crystal; symmetry; case; theory; ΔE_sub [eV]
NbCo5; C2/c, monoclinic; substitutional Ni impurity at the Co site (next to 10 Co and 2 Nb), 1 in 30; PET-OMat-S (machine-learned potential); -0.1